{"compound": "bare β-Si3N4(0001)", "system": "F atom (bonded to Si; the lower in binding energy of 2 such) of intact adsorbed SiF4, coverage 0.67 per nm²", "method": "r2SCAN+rVV10", "remark": "the surface is metastable, as it has a lower form; partly dissociated, with a bond stretched by over 18%; at best metastable, as a reacted form is lower", "r(F-Si) [Å]": 1.56, "height relative to the topmost heavy atom of the surface before adsorption [Å]": 2.6}